Calculated properties

product complex of the gas-phase protolysis Ti(N(CH3)2)2Cl2 + HI → Ti(N(CH3)2)Cl2I + HN(CH3)2, in the singlet electronic state
functional: ωB97X-D3(BJ)
H–N distance (bond formed in the reaction): 1.02 angstrom
Mayer bond order of the H–N bond formed in the reaction: 0.94